Zn4P6N12S (I-43m): theory against experiment

Density
- calculated, r²SCAN: 3.93 g/cm³
- calculated, HSE06: 3.93 g/cm³
- experiment: 3.86 g/cm³ (cubic, X-ray density from lattice parameter)

Lattice constant a
- calculated, r²SCAN: 8.168 Å
- calculated, HSE06: 8.179 Å
- experiment: 8.227 Å (cubic)
- experiment: 8.204 Å (cubic)